compound; system; functional; remark; Arrhenius activation energy referenced to the adsorbed state at 250 °C [eV]; log₁₀ of the Arrhenius prefactor for the surface reaction starting from the adsorbed state, in s⁻¹, at 250 °C; log10 of the forward rate constant from the adsorbed state (s⁻¹) at 250 °C; log10 of the reverse rate constant in s⁻¹ at 250 °C; −k_B d ln k_des/d(1/T) of the gaseous product at 250 °C [eV]; log10 of the prefactor of desorption of the gaseous product in s⁻¹ at 250 °C
amorphous SiO2 with 4.1 OH per nm²; "reaction CHO2* + H2O → HCOOH + OH* at a full inhibitor layer of HCOOH (bound by HCOOH + OH* → CHO2* + H2O; 4.1 per nm²), 1.45 nm² cell, gas at 10 Pa"; transition-state theory on r2SCAN+rVV10; "this method missed its lab check on layers' densities and losses; one patch of a glass that a learned potential made; the reference surface relaxed to a lower form; the slab has a lower form"; 0.21; 10.4; 8.3; 6.4; 0.44; 16.2